Ag<sub>5</sub>Au<sub>3</sub>CuSn<sub>2</sub> [Cm, No. 8] / WC / electronic density of states near the Fermi level (within about 0.4 eV) 0.325 states/eV per atom